Crystal & Case & Functional & Remark & Shortest bond length Ti-Si [Å] & Longest bond length Ti-Si [Å] & Bond length Ti-N (to the adsorbate) [Å] \\
\hline
clean C54-TiSi$_{2}$(001) & surface Ti atom (bonded to 8 Si, and to N of the adsorbate; 0.2 Å above the adsorbate-free surface's top heavy atom; one of 2 alike) beside intact adsorbed SiH2(NEt2)2, adsorbed at an areal density of 0.64/nm² & r2SCAN+rVV10 & the thin slab distorts; the surface is metastable, as it has a lower form; partly dissociated, with a bond stretched by over 18% & 2.63 & 2.87 & 2.20 \\